compound; symmetry; method; remark; result
Ru5ZnAl7; P4/nmm; r²SCAN; -; mean formation energy of a set of vacancies 1.91 eV
KSr4GdYAl(BO3)6; P1; r²SCAN; the magnetic order is undecided; "maximum local magnetic moment 6.89 Bohr magnetons; saturation magnetisation μ_0M_s 0.21 T; min(E_non-FM) − E_FM 0.0 meV per magnetic atom"
Bi8Ga14HfRuO36; P2; r2SCANh; -; E_form -1.87 eV/atom
AsON; Pmn21; r2SCAN+rVV10; -; "volumetric mass density 5.64 g/cm3; energy relative to competing phases 494 meV atom⁻¹; cohesive energy (E_coh) 3.81 eV/atom"